We ran rVV10 on neutral Po on the Se site in Po$_{2}$Bi$_{2}$Se in R$\bar{3}$m (35-atom cell, from the pure elements) and found that its defect formation energy is 0.7 eV. When the Cu$_{3}$In$_{2}$ (0001) surface in P$\bar{3}$m1 (5.4 Å film) is calculated with DFT-r2SCAN, the computed band gap is 0.0 eV. We ran DFT-r2SCAN on Mn incorporated on the Tc sublattice in LiCa$_{2}$TcH$_{6}$ in Fm$\bar{3}$m (1 in 4) and found that its lattice constant a is 7.256 Å, its mean distance from the doped site to its 6 nearest neighbours is 1.699 Å and its change in volume per atom is -1.738 %. When La2Ir2Ni in Immm is calculated with DFT-HSE06, the density of states within about 0.2 eV of the Fermi level is 0.365 states/eV per atom. When CoCuCrS4 in P222 is calculated with rVV10, the mean distance from Co to its 4 nearest neighbours is 2.203 Å. When Hf$_{2}$Fe$_{3}$Sn in P6$_{3}$/mmc is calculated with DFT-HSE06 (remark: doubtful: it includes the strain energy of another functional's geometry), the energy of formation is -0.1 eV per atom. We ran DFT-r2SCAN on C incorporated on the Ge sublattice in pyrite-type GeN$_{2}$ (1 in 16) and found that its lattice constant a is 4.672 Å, its mean distance from the doped site to its 6 nearest neighbours is 1.936 Å and its change in volume per atom is -0.421 %. We ran DFT-HSE06 on Sr incorporated on the Rb sublattice in Cs$_{3}$RbHg$_{2}$Sn$_{2}$ in Pm (1 in 4) and found that its substitution energy is 0.2 eV. We ran DFT (LDA) on P incorporated on the Si sublattice (next to 4 Ge) in Si$_{4}$Ge$_{3}$Sn in Pmm2 (under +4.5% of biaxial strain in the (010) plane ({110} on the underlying cubic axes), 25% P) and found that its computed gap between filled and empty levels is 0.000 eV. When Mg$_{9}$GaSn$_{2}$ in P4/mmm is calculated with DFT-HSE06, the density of states within about 0.4 eV of the Fermi level is 0.331 states/eV per atom. We ran HSEsol on a (100)-cut slab of LaAg$_{4}$Al$_{2}$ (about 10 Å thick (on the ordered crystal's own axes), with Li for the outermost Ag) and found that its density of states within about 0.2 eV of the Fermi level is 0.439 states/eV per atom. When the Nb$_{4}$AlSiC$_{2}$ (11$\bar{2}$0) surface in P$\bar{6}$m2 (6.3 Å film) is calculated with DFT-HSE06 (remark: doubtful: it includes the strain energy of another functional's geometry), the surface energy is 2.7 J/m². When La incorporated on the Ca sublattice (8-fold site) in Ca$_{3}$RhZn$_{3}$ in P$\bar{1}$ (1 in 12) is calculated with DFT-HSE06, the substitution energy is -0.5 eV. We ran SevenNet-0 (machine-learned potential) on TaWNi$_{12}$Ga$_{2}$ in I4/mmm and found that its shear modulus (Hill average) is 62.72 GPa, its Young's modulus (Hill average) is 170.9 GPa, its highest zone-centre vibration of the computed cell is 264.8 cm⁻¹, its energy of mixing from WNi6Ga and TaNi6Ga in the P4/mmm structure is 7.358 meV/atom, its Poisson's ratio (Hill average) is 0.362 and its longitudinal speed of sound in a polycrystal is 5.217 km/s. We ran DFT-HSE06 on TaRuAu in I4mm and found that its computed smallest direct gap is 0.806 eV and its hole mass (harmonic mean over directions) is 0.191 m_e. We ran SevenNet-0 (machine-learned potential) on a neutral Ti interstitial in TiGeO4 in Cm (36-atom cell, from the pure elements) and found that its defect formation energy is -1.1 eV.